Calculated properties

wurtzite AlN doped with Si (6.25% of cation sites), charge-compensated by cation vacancies (2.08% of cation sites), (0001) film, biaxial strain ε = -3%, one quasi-random cation arrangement in an Al$_{44}$Si$_{3}$N$_{48}$ cell by LDA (remark: not checked against measurements) → longitudinal sound speed along c at open circuit 11.56 km/s
diamond cubic silicon in Fd-3m, Re$_\text{i}$ defect, charge -1, spin 1, about Td symmetry, nucleus: Si with 4 Si at 2.35 to 2.36 Å, 8.17 Å from the atom with the most spin, mean of 12 alike by DD-PBE0 on HSE06 geometries (remark: sensitive to the k-mesh; the isotropic part lacks core polarization) → isotropic ²⁹Si hyperfine coupling a -3.76 MHz, axial ²⁹Si hyperfine coupling b (A∥ = a + 2b) -0.23 MHz
TiN(100) (clean surface), reaction Mo(NtBu)2(NMe2)2 → Mo(NtBu)2(NMe2)* + NMe2* (Mo(NtBu)2(NMe2)2 = bis(tert-butylimido)bis(dimethylamido)molybdenum) at a full inhibitor layer of trimethoxy(propyl)silane (bound by Si(nPr)(OMe)3 → SiC5H13O2* + CH3O*; 1.7 per nm²), slab cell with a surface area of 1.78 nm² by r2SCAN+rVV10 (remark: not checked against measurements; a product has no bond to the surface, and might desorb) → reaction energy (from the separated reactants to the adsorbed products) 0.21 eV
gas-phase oxidative addition of HI to RhCl₃ to form RhHCl₃I by PW6B95-D3(BJ)//ωB97X-D3(BJ) (remark: the same calculation in ωB97M-V missed its lab check on transition metals' reaction enthalpies; a ground state's spin is unsure; a species has a lower, rearranged form) → reaction enthalpy at 298 K -33.2 kJ/mol
gaseous WCpH, name: (cyclopentadienyl)hydridotungsten by ωB97M-V//ωB97X-D3(BJ) → W 5d share of the orbital emptied by vertical ionization 78 %, C 2p share of the orbital emptied by vertical ionization 20 %, root-mean-square radius of the orbital emptied by vertical ionization 1.6 Å
wurtzite ZnO doped with Ga (4.17% of cation sites), charge-compensated by cation vacancies (2.08% of cation sites), relaxed lattice parameters and positions (zero stress), one Zn$_{45}$Ga$_{2}$O$_{48}$ SQS, no configurational averaging by HSE (remark: not checked against measurements) → longitudinal sound speed along c at open circuit 6.29 km/s
amorphous oxide with a metal composition of In:Ga:Zn = 2:1:1, O atom (bonded to 3 In and 1 Ga at 1.92 to 2.45 Å), quenched structure 3, no defects by r2SCAN with semicore states (remark: such values missed their lab check; a learned potential made the glass) → quadrupole coupling C_Q of ¹⁷O 1.86 MHz
amorphous HfO2 with 6.7 OH per nm², reaction [C4H10N]* + Hf(NMe2)4 → NMe2* + [C4H10N]Hf(NMe2)3 (Hf(NMe2)4 = tetrakis(dimethylamido)hafnium) at a full inhibitor layer of butylamine (bound by BuNH2 + OH* → C4H10N* + H2O; 4.2 per nm²), less one molecule per cell,, 1.19 nm² cell by rev-vdW-DF2//r2SCAN+rVV10 (remark: not checked against measurements; one patch of a glass that a learned potential made) → reaction energy (from the separated reactants to the separated products) 0.38 eV
amorphous oxide with a metal composition of In:Ga:Zn = 5:1:3, O atom (bonded to 1 In and 3 Zn at 1.92 to 2.25 Å), quenched structure 3, no defects by r²SCAN (remark: such values missed their lab check; a learned potential made the glass) → quadrupole coupling C_Q of ¹⁷O 2.99 MHz, field-gradient asymmetry η 0.86
amorphous oxide with a metal composition of In:Ga:Zn = 4:2:3, Zn atom (neighbours O at 1.93, 1.95, 1.96 and 1.99 Å; nearest metal Zn at 2.99 Å; 4.02 Å from the defect) at interstitial H (charge 0; as H on metal; nearest metals Zn at 1.8 Å, Ga at 2.6 Å, Zn at 2.8 Å, In at 2.8 Å and In at 3.1 Å) by LAK on r2SCAN geometries (remark: a learned potential made the glass; the structure isn't a minimum in HSE06; this form is never the stable one in HSE06) → net s spin on the atom (in its PAW sphere) 0.000 electrons, net p spin on the atom (in its PAW sphere) 0.003 electrons, net d spin on the atom (in its PAW sphere) 0.007 electrons
Mg/Mo co-substituted wurtzite GaN with cation-site fractions of 25% Mg and 8.33% Mo, relaxed lattice parameters and positions (zero stress), one Ga$_{32}$Mg$_{12}$Mo$_{4}$N$_{48}$ SQS, no configurational averaging by r2SCAN+rVV10 (remark: the same calculation in HSE06 missed its lab check) → computed band gap (counting any defect levels) 0.43 eV
amorphous oxide with a metal composition of In:Ga:Zn = 10:1:1, In atom (bonded to 6 O; to 5 O without the defect; 2.89 Å from the defect) at interstitial H (charge +1; as a hydroxyl; nearest metals Ga at 2.4 Å, In at 2.6 Å, In at 2.9 Å, In at 3.1 Å and In at 3.3 Å) by HSE06 on r2SCAN geometries (remark: such values missed their lab check, which had only other elements; a learned potential made the glass; includes a lasting rearrangement of the glass) → quadrupole coupling C_Q of ¹¹⁵In 83 MHz
beta-gallium(III) oxide, Si$_\text{Ga}$–V$_\text{Ga}$ center, charge -1, spin 1/2, on the Ga site with 4 O at a mean 1.84 Å and the Ga site with 4 O at a mean 1.84 Å, about Cs symmetry, nucleus: Ga with 6 O at 1.91 to 2.05 Å, 2.05 Å from the atom with the most spin, mean of 2 alike by HSE (remark: this charge is never the stable one) → quadrupole coupling eQVzz/h of ⁶⁹Ga 11.1 MHz, field-gradient asymmetry η 0.58, net spin on the atom (in its Voronoi cell) -0.005 electrons, net s spin on the atom (in its PAW sphere) -0.005 electrons, net p spin on the atom (in its PAW sphere) -0.005 electrons, net d spin on the atom (in its PAW sphere) 0.003 electrons
amorphous InGaZnO4 of low density (4.75 g/cm³), O atom (bonded to 1 In and 2 Zn; 3.38 Å from the defect) at interstitial H (charge -1; as a hydroxyl; nearest metals Zn at 2.4 Å, In at 2.7 Å, Ga at 3.0 Å, Zn at 3.4 Å and Zn at 4.0 Å) by r²SCAN (remark: not checked against measurements; a learned potential made the glass; metals trap two of the electrons, and in HSE06 such forms are almost never as stable as charge +1; includes a lasting rearrangement of the glass; without the cell's charged background, about 0.2 eV higher per unit of positive charge; with the core hole its sign may differ) → initial-state O 1s binding-energy shift (relative to its element's mean in the defect-free film) -0.29 eV, initial-state O 1s binding-energy shift (relative to the same atom without the defect) -0.45 eV
neutral aqueous hydrolysis of Si(OSiH$_{3}$)$_{2}$(OH)–OSiH$_{3}$ (a cluster mimicking SiO$_{2}$) at the Si–O bond, pure water, 3 explicit water molecules added, via the associative pathway by ωB97M-V/C-PCM//B3LYP-D4 (remark: this method missed its lab check) → Gibbs energy of the product complex relative to the separated reactants (25 °C) 29.9 kJ/mol
amorphous Si$_{3}$N$_{4}$ with 4.3×10¹⁴ cm⁻² NH$_{2}$ and 4.3×10¹⁴ cm⁻² NH, bis(cyclopentadienyl)dimethylhafnium adsorbed on a full inhibitor layer of acetic acid (bound by AcOH + NH2* → C2H3O2* + NH3; 4.3 per nm²), slab cell with a surface area of 1.16 nm² by transition-state theory on r2SCAN+rVV10 (remark: not checked against measurements; one patch of a glass that a learned potential made; the slab has a lower form; with estimated vibrations) → Arrhenius activation energy of molecular desorption (250 °C) 0.74 eV, log10 of the prefactor of molecular desorption in s⁻¹ (250 °C) 17.8, log10 of the rate constant of molecular desorption in s⁻¹ (150 °C) 8.9, log10 of the rate constant of molecular desorption in s⁻¹ (250 °C) 10.6, log10 of the rate constant of molecular desorption in s⁻¹ (350 °C) 11.8